Calculated properties

tetragonal TlAlF₄(001)/rhombohedral B₆As(10-11) was studied in r²SCAN+rVV10, where its ideal work of separation (W_sep) equals 0.59 J/m2, its shortest interfacial contact distance equals 2.26 Å and its potential step due to the interface dipole equals -1.22 eV. Within r²SCAN+rVV10, Cr(110) on LiCl(001) (remark: this method failed a lab check: a work of adhesion's change between two substrates) is found to have a separation work of 0.52 J/m2, an adhesion energy Wad (capped at twice the metal's surface energy) of 0.52 J/m2 and a wetting angle of 147 degrees. cubic BAs(111)B/cubic BeS(111)A, fit 4 was studied in r²SCAN+rVV10, where its ideal work of adhesion equals 2.83 J/m2 and its shortest interfacial contact distance equals 2.10 Å. Within r²SCAN+rVV10, Cu₃Au(111) on MgCO₃(10−14) (remark: this method failed a lab check: a work of adhesion's change between two substrates) is found to have a separation work of 0.50 J/m2, an adhesion energy Wad (capped at twice the metal's surface energy) of 0.50 J/m2 and a wetting angle of 134 degrees. tetragonal AgInSe₂(103)/tetragonal AgAlTe₂(103), fit 3 was studied in r²SCAN+rVV10, where its ideal work of adhesion equals 1.24 J/m2, its shortest interfacial contact distance equals 2.40 Å and its interface dipole barrier equals -0.28 eV. rhombohedral Fe₂O₃(01-12)/tetragonal CaMoO₄(001) was studied in r²SCAN+rVV10, where its ideal work of separation (W_sep) equals 1.43 J/m2, its shortest interfacial contact distance equals 2.03 Å and its potential step due to the interface dipole equals 0.36 eV. CuZn(110) on Ta₂O₅(110) was studied in r²SCAN+rVV10 (remark: this method failed a lab check: a work of adhesion's change between two substrates), where its separation work equals 0.87 J/m2, its adhesion energy Wad (capped at twice the metal's surface energy) equals 0.87 J/m2 and its wetting angle equals 118 degrees. hexagonal LiNbO₂(0001)/orthorhombic Ta₃N₅(001) was studied in r²SCAN+rVV10, where its ideal work of separation (W_sep) equals 1.99 J/m2, its shortest interfacial contact distance equals 1.91 Å and its potential step due to the interface dipole equals -2.27 eV. Within r²SCAN+rVV10, orthorhombic NiSi(001)/orthorhombic ZrO₂(100) (remark: this method failed a lab check: work of separation) is found to have an ideal work of separation (W_sep) of 1.61 J/m2. trigonal CaMg₂As₂(0001)/cubic Li₂O(111) was studied in r²SCAN+rVV10, where its ideal work of separation (W_sep) equals 0.60 J/m2, its shortest interfacial contact distance equals 2.11 Å and its potential step due to the interface dipole equals 1.91 eV. Within r²SCAN+rVV10, Ir(111) on Ta₂C(01−12) (remark: this method failed its lab check) is found to have a separation work of 4.74 J/m2, an adhesion energy Wad (capped at twice the metal's surface energy) of 4.74 J/m2 and a wetting angle of 51 degrees. tetragonal AlInAs₂(112) [zincblende (110)]/cubic Y₂O₃(110) was studied in r²SCAN+rVV10, where its ideal work of separation (W_sep) equals 0.93 J/m2, its shortest interfacial contact distance equals 1.78 Å and its potential step due to the interface dipole equals 2.35 eV.